Computed values

- sodium tetraselenide (NaSe₂) (I4̄2d), strontium dopant on a sodium site (site 1 of 2), 1 out of 16: DFT-r2SCAN calculated maximum bandgap in the neighbourhood of the Fermi energy 1.232 eV, calculated energy gap between occupied and unoccupied states 0.000 eV
- nickel metasilicate (NiSiO₃) (C2/c): SOGGA11 calculated maximum bandgap in the neighbourhood of the Fermi energy 0.855 eV, calculated energy gap between occupied and unoccupied states 0.855 eV
- Ga₂Al₃P₃Sb₂ (Cm), tin dopant on an antimony site (site 2 of 2), 1 out of 6: DFT-r2SCAN calculated maximum bandgap in the neighbourhood of the Fermi energy 0.466 eV, calculated energy gap between occupied and unoccupied states 0.000 eV
- Li₄SrBi₂ (R3̄m): DD-RSH-CAM calculated maximum bandgap in the neighbourhood of the Fermi energy 1.012 eV, calculated energy gap between occupied and unoccupied states 1.012 eV
- Ba₂HfTe₄ (P2₁/m), neutral barium vacancy (site 1 of 2), 28 atoms/cell: DFT-HSE06 calculated maximum bandgap in the neighbourhood of the Fermi energy 2.177 eV, calculated energy gap between occupied and unoccupied states 0.000 eV
- Ba₈AgAs₅ (I4̄), neutral silver-on-arsenic antisite defect (site 1 of 2), 28 atoms/cell: DFT-HSE06 (remark: doubtful: the moment doesn't fit the electron count, so bands are partly filled on this k-mesh) calculated maximum bandgap in the neighbourhood of the Fermi energy 1.020 eV, calculated energy gap between occupied and unoccupied states 0.000 eV, total spin moment per cell 1 Bohr magnetons, highest spin moment of any atom 0.096 Bohr magnetons
- wurtz-stannite MgCu₂SiS₄, gallium dopant on a magnesium site, 1 out of 4: DFT (LDA) calculated maximum bandgap in the neighbourhood of the Fermi energy 0.753 eV, calculated energy gap between occupied and unoccupied states 0.000 eV [observed: undoped MgCu2SiS4 (orthorhombic, Pmn21): band gap 3.2 eV]
- K4H4Se2Mo5O23 (C2), F substituting for O (site 1 of 24), 1 in 46: DFT-HSE06 (remark: doubtful) calculated maximum bandgap in the neighbourhood of the Fermi energy 2.341 eV
- Cs2NbSeCl5 (I4mm), Te substituting for Se, 1 in 4: DFT (LDA) calculated maximum bandgap in the neighbourhood of the Fermi energy 1.223 eV, calculated energy gap between occupied and unoccupied states 1.223 eV
- LiNbO3-type magnesium titanate: DFT-HSE06 calculated maximum bandgap in the neighbourhood of the Fermi energy 5.114 eV, calculated energy gap between occupied and unoccupied states 5.114 eV [observed: MgTiO3 (geikielite, R-3): band gap 3.7 eV]
- lanthanum(III) selenide (La₂Se₃) (R3̄c), phosphorus dopant on a selenium site, 8.33% P substitution: DFT-r2SCAN (remark: doubtful) calculated maximum bandgap in the neighbourhood of the Fermi energy 1.468 eV [observed: undoped La2Se3 (I-43d): band gap 2.3 eV]
- HgZnS2 (Pna21), As substituting for S (site 1 of 2), 1 in 16: DFT-PBEsol calculated maximum bandgap in the neighbourhood of the Fermi energy 0.488 eV, calculated energy gap between occupied and unoccupied states 0.000 eV
- ScVO₃ (Pnma), neutral oxygen vacancy (site 2 of 2), 40 atoms/cell: r2SCAN+rVV10 calculated maximum bandgap in the neighbourhood of the Fermi energy 0.227 eV, calculated energy gap between occupied and unoccupied states 0.227 eV
- Ba₂LaRuO₆ (R3̄), neutral oxygen vacancy, 30 atoms/cell: LC-ωPBE (remark: not the ground state; doubtful) calculated maximum bandgap in the neighbourhood of the Fermi energy 5.639 eV
- Ca₂SeTe (P4/mmm): RS-DDH calculated maximum bandgap in the neighbourhood of the Fermi energy 2.860 eV, calculated energy gap between occupied and unoccupied states 2.860 eV
- LaF₂I (R3̄m), neutral lanthanum vacancy, 32 atoms/cell: HSE06+D3(BJ) calculated maximum bandgap in the neighbourhood of the Fermi energy 2.827 eV, calculated energy gap between occupied and unoccupied states 0.223 eV, total spin moment per cell 1 Bohr magnetons, highest spin moment of any atom 0.204 Bohr magnetons
- Ga₇PAs₂Sb₄ (Imm2): DFT-HSE06 calculated maximum bandgap in the neighbourhood of the Fermi energy 0.817 eV, calculated energy gap between occupied and unoccupied states 0.817 eV
- In3Al2Sb5 (R3m), Ga substituting for Al (site 2 of 2), 1 in 8: RS-DDH calculated maximum bandgap in the neighbourhood of the Fermi energy 0.561 eV, calculated energy gap between occupied and unoccupied states 0.561 eV
- Ba₃SrTa₂O₉ (P3̄m1), yttrium dopant on a tantalum site, 1 out of 4: HISS calculated maximum bandgap in the neighbourhood of the Fermi energy 2.293 eV, calculated energy gap between occupied and unoccupied states 2.091 eV, total spin moment per cell 2 Bohr magnetons, highest spin moment of any atom 0.662 Bohr magnetons
- AgCuHgSiS4 (I-4), Sb substituting for S, 1 in 16: DFT-HSE06 (remark: doubtful: a missing or small moment may come from starting with too little spin, or none) calculated maximum bandgap in the neighbourhood of the Fermi energy 0.226 eV, calculated energy gap between occupied and unoccupied states 0.000 eV, total spin moment per cell 0.000 Bohr magnetons, highest spin moment of any atom 0.000 Bohr magnetons
- Mg₅VO₆ (C2/m), neutral magnesium vacancy (site 1 of 3), 36 atoms/cell: DSH (remark: doubtful) calculated maximum bandgap in the neighbourhood of the Fermi energy 2.663 eV
- BeZn₂Se₂Te (P3m1), neutral tellurium vacancy, 24 atoms/cell: DD-r2SCANH calculated maximum bandgap in the neighbourhood of the Fermi energy 2.603 eV, calculated energy gap between occupied and unoccupied states 2.603 eV
- Al2O3 (P63/mmc), neutral Al vacancy (6-fold site), 40-atom cell: DFT-HSE06 calculated maximum bandgap in the neighbourhood of the Fermi energy 4.415 eV, calculated energy gap between occupied and unoccupied states 0.000 eV, total spin moment per cell 3 Bohr magnetons, highest spin moment of any atom 0.439 Bohr magnetons [observed: undoped Al2O3 (phase not stated): band gap 8.85 eV (perpendicular orientation)]
- Mg₃Zn₃S₄Te₂ (P3m1), bromine dopant on a sulfur site (site 2 of 4), 1 out of 12: DFT-r2SCAN calculated maximum bandgap in the neighbourhood of the Fermi energy 0.824 eV, calculated energy gap between occupied and unoccupied states 0.000 eV